DFT (r2SCAN) gives EuAl2Ge2 (P-3m1) an average DOS within approximately ±0.4 eV of the Fermi level of 1.216 states/eV per atom, a degree of spin polarisation around E_F of 92.40 % and a highest spin moment of any atom of 6.474 Bohr magnetons. HSE12 gives In replacing Sn (In_Sn) (site 1 of 4) in Sn4GeSi3 (R3m) (1 out of 16) an average DOS within approximately ±0.4 eV of the Fermi level of 0.097 states/eV per atom. DFT (r2SCAN) predicts that a neutral missing S atom (v_S) in Ag3TaSSe3 (R3m) (32-atom host supercell) has a theoretical largest gap near E_F of 1.758 eV and a theoretical HOMO-LUMO energy gap ΔE_HL of 1.758 eV. DFT-PBEsol predicts that neutral antisite P on the Hg sublattice (P_Hg) in SrCaHgP2 (Cmc21) (relative to the pure elements, supercell of 30 atoms) has a formation energy E_f of 1.54 eV. DFT-PBEsol predicts that Ge replacing Al (Ge_Al) in Ag5Al (Pmmn) (1 out of 4) has an average DOS within approximately ±0.4 eV of the Fermi level of 0.296 states/eV per atom. r2SCAN+D3(BJ) predicts that FrVTe2 (C2/c) has a magnetic moment per atom of 0.50 μ_B/atom. hybrid DFT (HSE06) gives the (110) surface plane of Ta3Mn (P4/mmm) (d_slab = 6.6 Å) (remark: doubtful: it includes the strain energy of another functional's geometry) a specific surface energy of 3.25 J/m². RS-DDH predicts that a neutral Cd self-interstitial (Cd_i) in Cd4OF6 (P42/nmc) (44-atom host supercell) has a theoretical largest gap near E_F of 3.407 eV and a theoretical HOMO-LUMO energy gap ΔE_HL of 1.607 eV.